DFT results

compound, symmetry, case, theory, result, expt.
CrB-type vanadium monoboride, -, -, DFT (LDA), computed band gap 0.00 eV, "band gap 0 eV (metallic, no gap)"
gamma-indium monoselenide, -, "2D sheet, 1 ML", PBE0@PBE, computed Eg^dir 3.058 eV, "bulk InSe (rhombohedral, R3m): smallest direct gap 1.35 eV"
α-quartz GeO2, P3121, "(0001) surface, 9.5 Å film", DFT-PBE, computed Eg^dir 3.671 eV, "bulk GeO2 (hexagonal, quartz type, P3121): band gap 6.6 eV"
lanthanum yttrium oxide, "C2/m, #12", "neutral point defect Y_La, supercell size: 30 atoms", DFT-PBEsol, average outward breathing displacement of the defect's nearest neighbours -0.085 Å; largest displacement of a host atom 0.234 Å, -